Computed values

At the PBE0-D3(BJ)//ωB97X-D3(BJ) level, the gas-phase dissociative ionization e⁻ + SnCl(OMe) → SnCl⁺ + OCH3 + 2 e⁻ (remark: not checked against measurements) shows a thermochemical threshold energy at 0 K of 10.46 eV.